Computed values

At the r²SCAN+rVV10 level, initially bare α-quartz SiO2(0001), closed by siloxane bridges, after adsorbing 2.8 HCl per nm² (1.44 nm² cell) (remark: a rebuilt layer, which a real surface needn't reach) shows a mean net Bader charge before modification, lifted surface Si atoms bonded to 1 added Cl atoms of 3.35 e, an average Bader atomic charge after the modification, for lifted surface Si bonded to 1 of the added Cl of 3.30 e, a mean bond length before surface treatment for the retained back bonds to oxygen of a lifted surface silicon atom binding 1 added Cl of 1.607 Å and a d_avg of uncleaved silicon–oxygen back bonds once the surface is modified (lifted surface Si carrying 1 added Cl) of 1.610 Å. At the r²SCAN+rVV10 level, hydroxylated α-Al2O3(0001), with 15.3 bridging OH per nm², after adsorbing 0.7 HF per nm² (1.37 nm² cell) (remark: a rebuilt layer, which a real surface needn't reach) shows a mean net Bader charge before modification, lifted surface O atoms bonded to 1 added H atoms of -1.43 e and an average Bader atomic charge after the modification, for lifted surface O bonded to 1 of the added H of -1.23 e. According to r²SCAN+rVV10, F/W(110) with 7.1 F atoms nm⁻² adsorbed on the originally clean surface (0.85 nm² cell) has a ⟨q_Bader⟩ before modification, surface W sites taking up 1 added F of -0.07 e, a Q_Bader (mean, after modification) of surface W bonded to 1 added F of 0.27 e, an avg. W-W back bond length, surface before modification, intact bonds, surface W with 1 added F of 2.717 Å and a final mean length of surviving W–W back bonds at surface W coordinated by 1 added F of 2.724 Å. According to r²SCAN+rVV10, N/Al(110) with 17.8 N atoms nm⁻² adsorbed on the originally clean surface (0.90 nm² cell) (remark: a rebuilt layer, which a real surface needn't reach) has a ⟨q_Bader⟩ before modification, surface Al sites taking up 3 added N of 0.02 e, an avg. Al-Al back bond length, surface before modification, intact bonds, surface Al with 3 added N of 2.814 Å and a final mean length of surviving Al–Al back bonds at surface Al coordinated by 3 added N of 2.963 Å. According to r²SCAN+rVV10, H-passivated Si(110) (one H per top Si atom) in which 2.4 H/nm² have been swapped for F (1.25 nm² cell) has a ⟨q_Bader⟩ before modification, surface Si sites taking up 1 added F of 0.67 e, a Q_Bader (mean, after modification) of surface Si bonded to 1 added F of 0.78 e, an avg. Si-Si back bond length, surface before modification, intact bonds, surface Si with 1 added F of 2.346 Å and a final mean length of surviving Si–Si back bonds at surface Si coordinated by 1 added F of 2.347 Å. At the r²SCAN+rVV10 level, GaN(0001), with OH on three in four of the top Ga atoms and H2O on the rest, after adsorbing 7.6 HCl per nm² (1.05 nm² cell) (remark: a rebuilt layer, which a real surface needn't reach; the polar slab has an unscreened field; the starting surface has a lower form) shows a mean net Bader charge before modification, lifted surface O atoms bonded to 1 added H atoms of -1.26 e and an average Bader atomic charge after the modification, for lifted surface O bonded to 1 of the added H of -1.22 e. According to r²SCAN+rVV10, Cl-substituted hydroxylated hexagonal La2O3(0001) (rearranged OH termination, 7.5 OH replaced per nm²) (1.20 nm² cell) (remark: a rebuilt layer, which a real surface needn't reach) has a ⟨q_Bader⟩ before modification, surface La sites taking up 3 added Cl of 2.15 e, a Q_Bader (mean, after modification) of surface La bonded to 3 added Cl of 2.09 e, a pre-modification average La–O back-bond distance (bonds that remain unbroken) at surface La sites that bind 3 added Cl of 2.481 Å and a mean La–O back-bond length after modification, intact back bonds of surface La bonded to 3 added Cl of 2.522 Å. According to r²SCAN+rVV10, Cl/Mo(100) with 20.2 Cl atoms nm⁻² adsorbed on the originally clean surface (0.79 nm² cell) (remark: a rebuilt layer, which a real surface needn't reach; r2SCAN+rVV10's magnetism here may be an artefact) has a mean net Bader charge before modification, lifted surface Mo atoms bonded to 4 added Cl atoms of -0.10 e and an average Bader atomic charge after the modification, for lifted surface Mo bonded to 4 of the added Cl of 1.31 e. According to r²SCAN+rVV10, N/Cu(110) with 8.4 N atoms nm⁻² adsorbed on the originally clean surface (0.72 nm² cell) (remark: a rebuilt layer, which a real surface needn't reach) has a ⟨q_Bader⟩ before modification, surface Cu sites taking up 2 added N of -0.01 e, a Q_Bader (mean, after modification) of surface Cu bonded to 2 added N of 0.54 e, an avg. Cu-Cu back bond length, surface before modification, intact bonds, surface Cu with 2 added N of 2.482 Å and a final mean length of surviving Cu–Cu back bonds at surface Cu coordinated by 2 added N of 2.617 Å. At the r²SCAN+rVV10 level, initially bare amorphous HfO2, after replacing 7.5 O per nm² by S (1.20 nm² cell) (remark: a rebuilt layer, which a real surface needn't reach; one patch of a glass that a learned potential made; the slab may be too thin) shows a mean net Bader charge before modification, lifted surface Hf atoms bonded to 3 added S atoms of 2.67 e, an average Bader atomic charge after the modification, for lifted surface Hf bonded to 3 of the added S of 2.24 e, a mean bond length before surface treatment for the retained back bonds to oxygen of a lifted surface hafnium atom binding 3 added S of 2.050 Å and a d_avg of uncleaved hafnium–oxygen back bonds once the surface is modified (lifted surface Hf carrying 3 added S) of 1.955 Å. At the r²SCAN+rVV10 level, the initially bare bixbyite Y2O3(111) surface after replacement of 3.1 O/nm² with Cl (2 Cl per O replaced) (1.94 nm² cell) (remark: a rebuilt layer, which a real surface needn't reach) shows a ⟨q_Bader⟩ before modification, surface Y sites taking up 2 added Cl of 2.19 e, a Q_Bader (mean, after modification) of surface Y bonded to 2 added Cl of 2.19 e, a pre-modification average Y–O back-bond distance (bonds that remain unbroken) at surface Y sites that bind 2 added Cl of 2.265 Å and a mean Y–O back-bond length after modification, intact back bonds of surface Y bonded to 2 added Cl of 2.256 Å. At the r²SCAN+rVV10 level, Cl-adsorbed NiAl(110) (θ = 4.3 Cl/nm², initially adsorbate-free surface) (0.92 nm² cell) shows a ⟨q_Bader⟩ before modification, surface Al sites taking up 1 added Cl of 1.51 e, a Q_Bader (mean, after modification) of surface Al bonded to 1 added Cl of 1.86 e, a pre-modification average Al–Ni back-bond distance (bonds that remain unbroken) at surface Al sites that bind 1 added Cl of 2.508 Å and a mean Al–Ni back-bond length after modification, intact back bonds of surface Al bonded to 1 added Cl of 2.495 Å. According to r²SCAN+rVV10, F-adsorbed AlN(10-10) (θ = 2.2 F/nm², initially adsorbate-free surface) (0.93 nm² cell) has a ⟨q_Bader⟩ before modification, surface Al sites taking up 1 added F of 2.43 e, a Q_Bader (mean, after modification) of surface Al bonded to 1 added F of 2.54 e, a pre-modification average Al–N back-bond distance (bonds that remain unbroken) at surface Al sites that bind 1 added F of 1.810 Å and a mean Al–N back-bond length after modification, intact back bonds of surface Al bonded to 1 added F of 1.879 Å. According to r²SCAN+rVV10, a rearranged form of bare β-Si3N4(0001), after replacing 2 N by 3 O at 4.0 places per nm² (1.50 nm² cell) (remark: a rebuilt layer, which a real surface needn't reach) has a ⟨q_Bader⟩ before modification, surface Si sites taking up 1 added O of 3.18 e, a Q_Bader (mean, after modification) of surface Si bonded to 1 added O of 3.24 e, a pre-modification average Si–N back-bond distance (bonds that remain unbroken) at surface Si sites that bind 1 added O of 1.759 Å and a mean Si–N back-bond length after modification, intact back bonds of surface Si bonded to 1 added O of 1.731 Å. At the r²SCAN+rVV10 level, OH-terminated β-Ga2O3(010) (5.8 terminal and 5.8 bridging groups per nm²) after exchange of 2.9 OH groups per nm² for fluorine (1.37 nm² cell) shows a ⟨q_Bader⟩ before modification, surface Ga sites taking up 1 added F of 2.00 e, a Q_Bader (mean, after modification) of surface Ga bonded to 1 added F of 2.04 e, a pre-modification average Ga–O back-bond distance (bonds that remain unbroken) at surface Ga sites that bind 1 added F of 1.939 Å and a mean Ga–O back-bond length after modification, intact back bonds of surface Ga bonded to 1 added F of 1.930 Å. According to r²SCAN+rVV10, initially bare MgO(100), after adsorbing 8.5 HBr per nm² (1.41 nm² cell) (remark: a rebuilt layer, which a real surface needn't reach) has a ⟨q_Bader⟩ before modification, surface Mg sites taking up 1 added Br of 1.74 e, a Q_Bader (mean, after modification) of surface Mg bonded to 1 added Br of 1.75 e, a pre-modification average Mg–O back-bond distance (bonds that remain unbroken) at surface Mg sites that bind 1 added Br of 2.095 Å and a mean Mg–O back-bond length after modification, intact back bonds of surface Mg bonded to 1 added Br of 2.101 Å. According to r²SCAN+rVV10, monolayer MoS2, after adsorbing 5.7 O per nm² (1.40 nm² cell) (remark: a rebuilt layer, which a real surface needn't reach) has a mean net Bader charge before modification, lifted surface Mo atoms bonded to 5 added O atoms of 1.33 e and an average Bader atomic charge after the modification, for lifted surface Mo bonded to 5 of the added O of 2.65 e. According to r²SCAN+rVV10, H-adsorbed InP(110) (θ = 12.2 H/nm², initially adsorbate-free surface) (1.47 nm² cell) (remark: a rebuilt layer, which a real surface needn't reach) has a ⟨q_Bader⟩ before modification, surface In sites taking up 1 added H of 0.88 e, a Q_Bader (mean, after modification) of surface In bonded to 1 added H of 1.00 e, a pre-modification average In–P back-bond distance (bonds that remain unbroken) at surface In sites that bind 1 added H of 2.522 Å and a mean In–P back-bond length after modification, intact back bonds of surface In bonded to 1 added H of 2.561 Å. At the r²SCAN+rVV10 level, Cl/Ru(0001) with 7.9 Cl atoms nm⁻² adsorbed on the originally clean surface (0.76 nm² cell) shows a ⟨q_Bader⟩ before modification, surface Ru sites taking up 1 added Cl of -0.06 e, a Q_Bader (mean, after modification) of surface Ru bonded to 1 added Cl of 0.17 e, an avg. Ru-Ru back bond length, surface before modification, intact bonds, surface Ru with 1 added Cl of 2.656 Å and a final mean length of surviving Ru–Ru back bonds at surface Ru coordinated by 1 added Cl of 2.649 Å. At the r²SCAN+rVV10 level, TiO2(110) (rutile, initially clean) following 1:2 O-to-Cl exchange of 5.2 O/nm² (1.15 nm² cell) (remark: a rebuilt layer, which a real surface needn't reach; sensitive to the slab's thickness) shows a ⟨q_Bader⟩ before modification, surface Ti sites taking up 1 added Cl of 2.33 e, a Q_Bader (mean, after modification) of surface Ti bonded to 1 added Cl of 2.31 e, a pre-modification average Ti–O back-bond distance (bonds that remain unbroken) at surface Ti sites that bind 1 added Cl of 1.961 Å and a mean Ti–O back-bond length after modification, intact back bonds of surface Ti bonded to 1 added Cl of 1.932 Å. According to r²SCAN+rVV10, restructured a-InGaZnO4 with OH groups after adsorption of 0.9 HCl molecules per nm² (1.16 nm² cell) (remark: a rebuilt layer, which a real surface needn't reach; one patch of a glass that a learned potential made) has a ⟨q_Bader⟩ before modification, surface O sites taking up 1 added H of -1.24 e, a Q_Bader (mean, after modification) of surface O bonded to 1 added H of -1.25 e, a pre-modification average O–Zn back-bond distance (bonds that remain unbroken) at surface O sites that bind 1 added H of 1.937 Å and a mean O–Zn back-bond length after modification, intact back bonds of surface O bonded to 1 added H of 2.052 Å. According to r²SCAN+rVV10, initially bare RuAl(110), after adsorbing 1.0 Cl per nm² (1.00 nm² cell) (remark: r2SCAN+rVV10's magnetism here may be an artefact) has a ⟨q_Bader⟩ before modification, surface Al sites taking up 1 added Cl of 1.72 e, a Q_Bader (mean, after modification) of surface Al bonded to 1 added Cl of 1.98 e, a pre-modification average Al–Ru back-bond distance (bonds that remain unbroken) at surface Al sites that bind 1 added Cl of 2.574 Å and a mean Al–Ru back-bond length after modification, intact back bonds of surface Al bonded to 1 added Cl of 2.590 Å. According to r²SCAN+rVV10, initially unmodified, bare monoclinic ZrO2(-111) in which 5.3 O per square nanometre have each given way to 2 Cl (1.33 nm² cell) (remark: a rebuilt layer, which a real surface needn't reach) has a mean net Bader charge before modification, lifted surface Zr atoms bonded to 6 added Cl atoms of 2.65 e and an average Bader atomic charge after the modification, for lifted surface Zr bonded to 6 of the added Cl of 2.40 e. At the r²SCAN+rVV10 level, wurtzite-phase ZnO(0001), hydroxylated at 5.6 bridging OH per nm², with a subsequently adsorbed load of 0.9 HF per nm² (1.08 nm² cell) (remark: a rebuilt layer, which a real surface needn't reach; the polar slab has an unscreened field) shows a ⟨q_Bader⟩ before modification, surface Zn sites taking up 1 added F of 1.32 e, a Q_Bader (mean, after modification) of surface Zn bonded to 1 added F of 1.34 e, a pre-modification average Zn–O back-bond distance (bonds that remain unbroken) at surface Zn sites that bind 1 added F of 2.026 Å and a mean Zn–O back-bond length after modification, intact back bonds of surface Zn bonded to 1 added F of 2.020 Å.